Computed values

## trigonal Ni-Al compound Ni2Al3 (P-3m1), on the lattice of Pt2Al3
PBE results
average nearest-neighbor distance: 2.567 angstrom
average Ni-site bond length (11 nearest neighbors): 2.687 angstrom

## hexagonal iron thallium telluride Fe3TlTe3 (P63/m), +2.4% uniaxial strain along [0001], other dimensions held
PBE results
average nearest-neighbor distance: 2.706 angstrom
minimum distance from Fe to its nearest neighbors: 2.484 angstrom
largest Fe–ligand distance in the first coordination shell: 2.717 angstrom

## BaCaTi2O6 (P4mm), on the lattice of BaSrTi2O6
PBE results
average nearest-neighbor distance: 2.059 angstrom
average Ca-site bond length (12 nearest neighbors): 2.790 angstrom

## rhombohedral GeBiSbTe4 (R3m), -1.5% biaxial strain in the (0001) plane, other dimensions held
rev-vdW-DF2 results
average nearest-neighbor distance: 3.003 angstrom
minimum distance from Bi to its nearest neighbors: 3.076 angstrom
largest Bi–ligand distance in the first coordination shell: 3.201 angstrom

## tetragonal zirconium tin oxide ZrSn3O6 (P4/mmm), on the lattice of TiSn3O6
PBEsol results
average nearest-neighbor distance: 2.145 angstrom
average Zr-site bond length (6 nearest neighbors): 2.000 angstrom

## tetragonal Nb-Ni compound NbNi3 (I4/mmm), on the lattice of VNi3
PBE results
average nearest-neighbor distance: 2.495 angstrom
average Nb-site bond length (12 nearest neighbors): 2.514 angstrom

## orthorhombic Ni2GeSi (Pmn21), +3% biaxial strain in the (001) plane, other dimensions held
PBE results
average nearest-neighbor distance: 2.357 angstrom
minimum distance from Ge to its nearest neighbors: 2.409 angstrom
largest Ge–ligand distance in the first coordination shell: 2.888 angstrom

## MoSeTe, two-dimensional crystal
PBEsol results
average nearest-neighbor distance: 2.577 angstrom
thickness t measured between outermost atomic centres: 3.750 angstrom
unit-cell edge length a: 3.376 angstrom
lattice parameter b: 5.825 angstrom
average Mo-site bond length (6 nearest neighbors): 2.611 angstrom

## MnP-type NiSi (Pnma), +1.5% biaxial strain in the (001) plane, other dimensions held
PBEsol results
average nearest-neighbor distance: 2.282 angstrom
minimum distance from Si to its nearest neighbors: 2.282 angstrom
largest Si–ligand distance in the first coordination shell: 2.709 angstrom

## monoclinic SnGe3Se4 (Cm), +6.75% shear strain between [001] and [010]
PBEsol results
average nearest-neighbor distance: 2.664 angstrom
minimum distance from Se to its nearest neighbors: 2.624 angstrom
largest Se–ligand distance in the first coordination shell: 3.269 angstrom

## GeInSbTe4, two-dimensional crystal, on the lattice of GeBiSbTe4
PBE results
average nearest-neighbor distance: 2.962 angstrom
thickness t measured between outermost atomic centres: 10.79 angstrom
average In-site bond length (6 nearest neighbors): 3.046 angstrom

## rhombohedral CdSiAs2 (R3m), +2.4% biaxial strain in the (0001) plane, other dimensions held
PBEsol results
average nearest-neighbor distance: 2.440 angstrom
minimum distance from As to its nearest neighbors: 2.308 angstrom
largest As–ligand distance in the first coordination shell: 2.694 angstrom

## cubic Ti-Ru-Al compound TiRu2Al (Fm-3m), on the lattice of TiNi2Al
PBEsol results
average nearest-neighbor distance: 2.524 angstrom
average Ru-site bond length (8 nearest neighbors): 2.524 angstrom

## tetragonal lutetium tantalum oxide LuTaO4 (P-4m2)
PBE results
remark: doubtful
average nearest-neighbor distance: 2.062 angstrom
average Lu-site bond length (4 nearest neighbors): 2.121 angstrom

## cubic rubidium aluminum oxide RbAlO2 (Fd-3m), +2.4% biaxial strain in the (001) plane, other dimensions held
PBEsol results
average nearest-neighbor distance: 2.165 angstrom
minimum distance from Rb to its nearest neighbors: 3.350 angstrom
largest Rb–ligand distance in the first coordination shell: 3.539 angstrom

## Pt, +2.4% biaxial strain in the (111) plane, other dimensions held
LDA results
average nearest-neighbor distance: 2.781 angstrom
minimum distance from Pt to its nearest neighbors: 2.781 angstrom
largest Pt–ligand distance in the first coordination shell: 2.825 angstrom

## monoclinic W3MoSe4Te4 (Pm), +3.6% shear strain between [001] and [010]
r2SCAN+rVV10 results
average nearest-neighbor distance: 2.609 angstrom
minimum distance from Te to its nearest neighbors: 2.687 angstrom
largest Te–ligand distance in the first coordination shell: 2.819 angstrom

## BiInSb4Te9, two-dimensional crystal, +1.6% biaxial strain in its plane
PBEsol results
average nearest-neighbor distance: 3.000 angstrom
thickness t measured between outermost atomic centres: 7.273 angstrom
minimum distance from Sb to its nearest neighbors: 2.942 angstrom
largest Sb–ligand distance in the first coordination shell: 3.183 angstrom

## rhombohedral yttrium titanium tin oxide Y4Ti3SnO14 (R-3m), +1.5% shear strain between [1-100] and [11-20]
r²SCAN results
average nearest-neighbor distance: 2.029 angstrom
minimum distance from Sn to its nearest neighbors: 2.042 angstrom
largest Sn–ligand distance in the first coordination shell: 2.056 angstrom

## PtNiGeSi (Pmn21), +1.6% uniaxial strain along [001], other dimensions held
PBEsol results
average nearest-neighbor distance: 2.411 angstrom
minimum distance from Ge to its nearest neighbors: 2.436 angstrom
largest Ge–ligand distance in the first coordination shell: 2.833 angstrom

## tetragonal Ta-Al compound TaAl3 (I4/mmm), on the lattice of VAl3
PBE results
average nearest-neighbor distance: 2.664 angstrom
average Ta-site bond length (12 nearest neighbors): 2.758 angstrom

## monoclinic MoSSe (Cm), -3.6% biaxial strain in the (100) plane, other dimensions held
PBE+D3(BJ) results
average nearest-neighbor distance: 2.419 angstrom
minimum distance from Mo to its nearest neighbors: 2.372 angstrom
largest Mo–ligand distance in the first coordination shell: 2.508 angstrom

## CdInAlTe4, sheet
PBE results
average nearest-neighbor distance: 2.752 angstrom
thickness t measured between outermost atomic centres: 10.94 angstrom
unit-cell edge length a: 4.403 angstrom
Te-site bond distance averaged over the first neighbor shell: 2.840 angstrom

## tetragonal cadmium zinc oxide CdZnO2 (P-4m2), +1.5% uniaxial strain along [100], other dimensions held
PBE results
average nearest-neighbor distance: 2.075 angstrom
minimum distance from Cd to its nearest neighbors: 2.226 angstrom
largest Cd–ligand distance in the first coordination shell: 2.227 angstrom